1. orthorhombic InGa₂Al₂P₅ (space group Imm2): GFN1-xTB (tight binding) E − E(I4̄m2 ordering) -24.60 meV per atom
2. RbNaCdTe2 (space group P2/m): DFT-PBEsol E − E(I4̄m2 ordering) -12.54 meV per atom
3. monoclinic CaAgZnSi₂ (space group C2): SCAN+rVV10 (remark: doubtful: it includes the strain energy of another functional's geometry) E − E(I4̄m2 ordering) -0.940 meV per atom
4. LaMnRuP2 (space group C2): vdW-DF3-opt1 (remark: doubtful: it includes the strain energy of another functional's geometry) E − E(I4̄m2 ordering) -20.77 meV per atom
5. monoclinic In₂Ga₂BAs₅ (space group C2): HSE12 (remark: doubtful: it includes the strain energy of another functional's geometry) E − E(I4̄m2 ordering) -1.189 meV per atom
6. NaRuFeP2 (space group C2): WC (remark: doubtful: it includes the strain energy of another functional's geometry) E − E(I4̄m2 ordering) -15.16 meV per atom
7. monoclinic SrMnNiGe₂ (space group C2): SOGGA (remark: doubtful: it includes the strain energy of another functional's geometry) E − E(I4̄m2 ordering) 40.58 meV per atom
8. monoclinic BaFeCoP₂ (space group C2): DFT (LDA) (remark: doubtful: it includes the strain energy of another functional's geometry) E − E(I4̄m2 ordering) 4.458 meV per atom
9. orthorhombic CaIrCoSi₂ (space group F222), chemically ordered, F222: optPBE-vdW (remark: doubtful: it includes the strain energy of another functional's geometry) E − E(I4̄m2 ordering) 0.365 meV per atom
10. orthorhombic GeSc₂S₄ (space group Fmmm): MS2 (remark: doubtful: it includes the strain energy of another functional's geometry) E − E(I4̄m2 ordering) 53.35 meV per atom
11. orthorhombic LaPdPtGe₂ (space group F222), chemically ordered, F222: DFT-HSE06 (remark: doubtful: it includes the strain energy of another functional's geometry) E − E(I4̄m2 ordering) 2.573 meV per atom
12. orthorhombic CaFeNiSi₂ (space group F222): vdW-DF2 (remark: doubtful: it includes the strain energy of another functional's geometry) E − E(I4̄m2 ordering) -5.962 meV per atom
13. monoclinic BaMgAu₂Zn (space group C2): BEEF-vdW (remark: doubtful: it includes the strain energy of another functional's geometry) E − E(I4̄m2 ordering) 6.226 meV per atom
14. CsRbAg2Br6 (space group P4/mmm), P4/mmm order with 67% unlike pairs: PET-OMat-S (machine-learned potential) (remark: doubtful: the cells may differ in a second way, such as a distortion that only some of them made, so their differences needn't come from the stated change) E − E(I4̄m2 ordering) 6.723 meV per atom
15. monoclinic CsLiCdSe₂ (space group P2/m): DFT-r2SCAN E − E(I4̄m2 ordering) 10.72 meV per atom
16. CaCoRuGe2 (space group C2): DFT-PBEsol E − E(I4̄m2 ordering) -2.955 meV per atom